Calculated properties

crystal, case, theory, remark, result
unsupported (100) nanosheet comprising 4 cationic layers of orthorhombic Pca21-ZrO2, "polar direction c, at the film's own equilibrium in-plane lattice, areas of the bulk-truncated cell, no surface passivation", r2SCAN+rVV10, not checked against measurements, mean cation q_Bader (cation layer 1 from the higher-E_vac face) 2.58 e; mean cation q_Bader (cation layer 2 from the higher-E_vac face) 2.67 e; mean cation q_Bader (cation layer 3 from the higher-E_vac face) 2.67 e; mean cation q_Bader (cation layer 4 from the higher-E_vac face) 2.61 e
a free-standing (111) film of 3 cation layers cut from polar orthorhombic (Pca21) Hf0.5Zr0.5O2, "polar axis c, Hf and Zr in alternate planes, with 4 H2O taken up on each face per 45 Å² cell", r2SCAN+rVV10, not checked against measurements, mean Bader charge of the cations in cation layer 1 from the face the polarization points toward 2.67 e; mean Bader charge of the cations in cation layer 2 from the face the polarization points toward 2.67 e; mean Bader charge of the cations in cation layer 3 from the face the polarization points toward 2.69 e